Calculated properties

Q: What does r²SCAN+rVV10 give for a slab model of the monoclinic ZrO2 (-111) surface (P21/c, free-standing, 5 cation layers) (at +3% biaxial strain, bare) (remark: not checked against measurements; the k-mesh can miss a band edge)?
A: The ionization energy averaged over both surfaces is 6.71 eV, the electron affinity averaged over both surfaces is 2.72 eV and the calculated band gap (counting any surface states) is 3.99 eV.

Q: What does r²SCAN+rVV10 give for a slab model of the monoclinic HfO2 (100) surface (P21/c, free-standing, 6 cation layers) (with 2 × (O replaced by NH) on each face per 27 Å² cell) (remark: not checked against measurements; sensitive to the arrangement of H; the k-mesh can miss a band edge)?
A: The ionization energy averaged over both surfaces is 5.79 eV, the electron affinity averaged over both surfaces is 1.79 eV and the calculated band gap (counting any surface states) is 4.00 eV.

Q: What does r²SCAN+rVV10 give for an isolated slab with 6 metal-atom layers built from bulk ferroelectric Pca21 Hf0.5Zr0.5O2 in the (101) orientation (polar axis c, Hf and Zr in alternate planes, with 1 × (F⁻ added on the positive face and O replaced by F on the negative face) per 37 Å² cell) (remark: not checked against measurements; the k-mesh can miss a band edge)?
A: The ionization potential E_vac − E_VBM at the positively polarized surface is 7.13 eV, the VBM depth below the vacuum level of the negative polar face is 7.46 eV, the electron affinity χ of the positively poled surface is 3.01 eV, the electron affinity of the negative polar surface is 3.33 eV and the calculated band gap (counting any surface states) is 4.12 eV.